Crystal & Symmetry & Method & N(E) within ~0.2 eV of E$_{F}$ [states/eV per atom] \\
\hline
V6GaRh & Pm-3 & DFT-r2SCAN & 0.981 \\